Calculated properties

At the r2SCAN on r2SCAN+rVV10 geometries level, a C atom (bonded to 2 H and 2 F) of intact adsorbed CH2F2 on bare α-Al2O3(0001) (coverage 0.73 per nm²) shows a ground-state partial charge on C from Bader analysis of 1.04 e.

According to harmonic transition-state theory on optB88-vdW//rev-vdW-DF2, the reaction N(CH3)2* → CH3NCH2* + H* on Si-terminated MnP-type RhSi(011) (axes b < a < c) precovered with 12.6 Si per nm² (1.58 nm² cell) (remark: the same calculation in rev-vdW-DF2 missed its lab check on clean surfaces' barriers; the surface itself rearranges; the search may have missed a lower arrangement of the layer; the barrier may be too low, as DFT didn't follow the whole path) has a decadic logarithm of the forward rate coefficient in s⁻¹ at 200 °C of 5.1, a decadic logarithm of the forward rate coefficient in s⁻¹ at 300 °C of 6.6, a decadic logarithm of the forward rate coefficient in s⁻¹ at 400 °C of 7.7 and a common logarithm of the rate constant of the back reaction in s⁻¹ per site, at 300 °C and unit coverages of 3.9.

At the r2SCAN meta-GGA level, an O atom (bonded to 2 Ga and 1 Zn; 2.49 Å from the defect) at an O vacancy (charge +2; the missing O was bonded to 3 Ga and 1 Zn; nearest metals Zn at 2.3 Å, Ga at 2.4 Å, Ga at 2.5 Å, Ga at 2.6 Å and Ga at 3.2 Å) in Ga-Zn-O in the amorphous phase (Ga:Zn at. ratio 5:1) (remark: not checked against measurements; a learned potential made the glass; includes a lasting rearrangement of the glass; without the cell's charged background, about 0.2 eV higher per unit of positive charge; with the core hole its sign may differ) shows an initial-state chemical shift of the O 1s binding energy from its mean in the defect-free film of 0.28 eV and an initial-state chemical shift of the O 1s XPS binding energy from the same atom's defect-free value of 0.18 eV.

According to DD-PBE0 on HSE06 geometries, Ca on Ga's site next to Zn on Ga's site in beta-Ga2O3 (space group C2/m) (charge -1, spin 1/2, on the Ga site with 4 O at a mean 1.84 Å and the Ga site with 6 O at a mean 2.00 Å, about C1 symmetry, nucleus: Ga with 4 O at 1.83 to 1.87 Å, 3.38 Å from the atom with the most spin) has an e²qQ/h for ⁶⁹Ga of -18.1 MHz and a ∫(ρ↑ − ρ↓) dV over the atom's Voronoi cell of -0.002 electrons.

According to rev-vdW-DF2, Hf(CH3O)(CH3)/HfSi(210) (Si termination, lattice parameters b < c < a) (remark: this method missed its lab check) has a formation energy taking Hf(s), CH4(g), H2O(g) and H2(g) as the reference states of -0.48 eV.

At the r2SCAN meta-GGA level, an extra Mo atom in amorphous Hf2Si2O5N2 (charge +4, Fermi level at mid-gap, mean over cells' lowest sites) (remark: not checked against measurements; a learned potential made the glass) shows a solution energy with respect to elemental bulk Mo of 3.50 eV and a solution energy relative to a free Mo atom of -2.11 eV.

According to ωB97M-V//r2SCAN+rVV10, the reaction Hf* + 4 F* + 2 CO(g) → Hf vacancy + HfF4(CO)2(g) at a top Hf atom (originally bonded to 6 F; already out on the surface, 6.3 Å from its lattice site) on fluorinated (-111) surface of monoclinic HfO2 with 18.3 F atoms per nm² (in a rebuilt form of the surface, 1.31 nm² cell) (remark: not checked against measurements; the surface has many rebuilt forms, and lower ones may exist; the surface is metastable, as it has a lower form) has a ΔE_rxn per atom removed (overall reaction) of 2.03 eV.

At the TASK level, interstitial-type O defect near the boundary of non-crystalline Al2O3 on non-crystalline SiO2 (0.7 Å into the amorphous SiO2 from interface 2, bonded to 1 Al + 1 Si at charge +1, bonded to 1 Al + 1 Si at charge -2) (remark: one site in one model; shallow levels aren't counted; the defect moves or rebonds away from this site; its depth differs with its charge) shows a most stable defect charge state with the Fermi energy at the amorphous Al2O3 valence-band edge of 0.00 e and an equilibrium defect charge in the n-type limit, EF = EC of amorphous Al2O3 of -2 e.

At the r2SCAN+rVV10//rev-vdW-DF2 level, the reaction SiCl4* → SiCl3* + Cl* on Si-terminated CoSi2(111) precovered with 1.3 iPr-amd per nm² (1.49 nm² cell, iPr-amd: N,N'-diisopropylacetamidinate) (remark: the same calculation in rev-vdW-DF2 missed its lab check on clean surfaces' barriers; the saddle is mainly another motion than the bond's breaking) shows a forward activation barrier from the adsorbed reactant of 1.00 eV and a transition-state energy relative to the gas-phase reactant of 0.53 eV.

At the PBEsol ΔSCF on r2SCAN+rVV10 geometries level, an O atom (in C5HF6O2; bonded to C, and to Mg of the surface; accepting an H bond from O; one of 2 alike) of reacted hexafluoroacetylacetone (enol) (split into C5HF6O2 (on Mg) and H (on O)) on clean MgO(100) (coverage 0.71 per nm²) (remark: not checked against measurements; other products may be lower; less sure, as electrons probably drifted into a level that the hole pulls down) shows a ΔEB(O 1s) vs. O bonded to C in gas-phase Hhfac of -2.53 eV.

According to ωB97M-V/SMD//B3LYP-D4, the first intermediate in the aqueous cleavage of the Si-N bond of Si(OSiH3)3-NHSiH3 (a cluster model of silicon oxynitride) by HF2⁻ with NH4⁺ (3 further explicit waters, etchant at 1 mol/L, its parts already together, associative path; at this point: adduct) has a bond order (Wiberg) of the Si–N linkage to the departing fragment of 0.73, an intrinsic atomic orbital partial charge on the central silicon atom of 1.84 e, an IAO charge on the leaving N of -1.16 e and a Si–F Wiberg index for the newly created bond of 0.41.

According to r2SCAN+rVV10 with HSE06 band edges, a tantalum-on-aluminum substitution (Ta_{Al}) in ordered AlSb0.5As0.5 (space group P-4m2, no. 115) (an ordered alloy) has a ZPL energy for hole capture by the 0 charge state of 0.67 eV, an E_rel (h⁺ capture at q = 0) of 0.13 eV, an average phonon energy for hole capture in charge state 0 of 31 meV, a lower bound to the Huang-Rhys S factor for hole capture at a centre in charge state 0 of 4.4, a classical barrier for nonradiative hole capture in charge state 0 of 0.54 eV and a FWHM at room temperature of the luminescence from hole capture by a centre of charge 0 of 0.21 eV.

At the PBEsol on rescaled r2SCAN geometries level, the interstitial C-C pair in Co (space group Fm-3m, no. 225) (108-site supercell) (remark: not checked against measurements) shows a binding energy of the lowest-energy configuration found (positive = attractive) of -0.041 eV.

According to HSE06 on r2SCAN geometries, an O atom (bonded to 1 In and 3 Zn; 3.35 Å from the defect) at an O vacancy holding one H (charge -1; as H on metal; the missing O was bonded to 2 In and 1 Zn; nearest metals In at 1.7 Å, Zn at 1.8 Å, In at 2.6 Å, Zn at 2.8 Å and In at 3.0 Å) in In-Zn-O in the amorphous phase (In:Zn at. ratio 1:5) (remark: such values missed their lab check; a learned potential made the glass; it may ionize in a larger cell; metals trap two of the electrons, and in HSE06 such forms are almost never as stable as charge +1) has a C_Q (e²qQ/h) of ¹⁷O of -2.75 MHz.

At the DD-PBE0 on HSE06 geometries level, Fe on Ge's site in rutile GeO2 (space group P42/mnm) (charge 0, spin 1, about D2h symmetry, nucleus: O with 1 Fe at 1.88 Å and 2 Ge at 1.89 Å, 1.88 Å from the atom with the most spin, mean of 2 alike) shows an a_iso(¹⁷O) of 1.04 MHz, an axial component of the ¹⁷O hyperfine tensor, (A∥ − A_iso)/2 of -3.68 MHz, a ¹⁷O quadrupolar coupling constant CQ of 8.39 MHz and a ∫(ρ↑ − ρ↓) dV over the atom's Voronoi cell of 0.012 electrons.

At the r2SCAN meta-GGA level, an In atom (with a share of the trapped electrons; neighbours O at 2.18, 2.19, 2.23 and 2.24 Å; nearest metal Ga at 2.69 Å; 3.87 Å from the defect) at an O vacancy holding one H (charge -1; as H on metal; the missing O was bonded to 1 In, 1 Ga and 2 Zn; nearest metals Zn at 1.8 Å, Zn at 1.9 Å, Ga at 2.1 Å, In at 2.4 Å and In at 3.4 Å) in amorphous InGaZnO_x (In/Ga/Zn molar ratio 2/3/1) (remark: not checked against measurements; a learned potential made the glass; metals trap two of the electrons, and in HSE06 such forms are almost never as stable as charge +1; without the cell's charged background, about 0.2 eV higher per unit of positive charge; with the core hole its sign may differ) shows an initial-state chemical shift of the In 1s binding energy from its mean in the defect-free film of -0.15 eV and an initial-state chemical shift of the In 1s XPS binding energy from the same atom's defect-free value of -0.52 eV.

According to transition-state theory on r2SCAN+rVV10, a single adsorbed molybdenum atom on (111)-oriented silver strained 1.5% in biaxial tension (remark: not checked against measurements; only a scale, as the barrier is under 3 kT) has a jump rate per path along the easiest diffusion direction at 25 °C of 2.8e+11 s⁻¹, a jump rate per path along the easiest diffusion direction at 100 °C of 3.8e+11 s⁻¹, a jump rate per path along the easiest diffusion direction at 250 °C of 5.2e+11 s⁻¹ and a jump rate per path along the easiest diffusion direction at 400 °C of 6.3e+11 s⁻¹.

At the PBEsol on rescaled r2SCAN geometries level, migration of the argon interstitial in TiSi (space group Pnma, no. 62) (remark: not checked against measurements; the small cell strains the interstitial, raising its energy; the small cell strains the saddle, raising its energy; the barrier for three-dimensional diffusion is at rougher settings; one hop wasn't confirmed by a DFT saddle, so a barrier may be higher) shows a migration energy for three-dimensional diffusion excluding zero-point energy of 2.05 eV and a migration energy Em for three-dimensional diffusion including r2SCAN ZPE of 2.03 eV.

At the HSE06 hybrid DFT level, a near-interface V_O–F defect in the a-Al2O3/β-Ga2O3(-201) stack (3.3 Å into the β-Ga2O3 from interface 1) (remark: one site in one model; shallow levels aren't counted) shows a stable charge across the gap of β-Ga2O3 of 1 e.

At the r2SCAN meta-GGA level, a silicon–zirconium defect pair (Si_{Al}–Zr_{Al}) in AlN (in its lowest form at each charge) (remark: the pair may not be bound; not checked against measurements) shows an E(+2/+1) - E_VBM of 3.38 eV, a pressure coefficient of ε(+2/+1) − EV of 3 meV/GPa and a pressure coefficient of EC − ε(+2/+1) of 39 meV/GPa.

At the r2SCAN+rVV10 level, the reaction Si-O + HCl → Si-Cl + H-O of one molecule with one Si-O bond in BPSG with an atomic ratio B:P:Si = 3:2:14 (modeled as Si28B6P4O75) (at the bond with the lowest transition state found) (remark: barely checked against measurements; the glass is a bond-switching model; probably about 0.2 eV too low, to judge by coupled cluster on molecules; a higher saddle may lie on the way) shows an energy barrier relative to the most stable pre-reaction complex at the bond of 1.33 eV.

At the level of a mean-field microkinetic model on r2SCAN+rVV10//rev-vdW-DF2 (worse than guessing on published processes), thermal ALD of Rh on Rh(111) from [RhCl(PF3)2]2, then Si2H6 (doses: 10 Pa for 2 s then 100 Pa for 10 s, with 5 s purges) (remark: this model missed its lab check; some by-products' volatility is assumed; the slab's lower magnetic state isn't used; self-limited growth, with solid Rh2P favoured) shows a net Rh GPC at 400 °C of 29 atoms/nm².

At the binary-encounter-Bethe (BEB) theory on G0W0 levels//ωB97X-D3(BJ) level, gaseous Pt(OH)(acac) (name: (acetylacetonato)(hydroxo)platinum) (remark: not checked against measurements) shows a peak total electron-impact ionisation cross-section of 25.3 Å² and a peak position of the electron-impact ionization cross section of 80 eV.

At the PBEsol on HSE06 geometries level, Os on Si's site in alpha-quartz SiO2 (space group P3221) (charge +2, spin 1, about C2 symmetry, nucleus: O with 1 Si at 1.72 Å and 1 Os at 1.77 Å, 1.77 Å from the atom with the most spin, mean of 2 alike) (remark: the ground state is unsure) shows an a_iso(¹⁷O) of -5.67 MHz, an axial component of the ¹⁷O hyperfine tensor, (A∥ − A_iso)/2 of 7.81 MHz, a ¹⁷O quadrupolar coupling constant CQ of -5.30 MHz and a ∫(ρ↑ − ρ↓) dV over the atom's Voronoi cell of 0.187 electrons.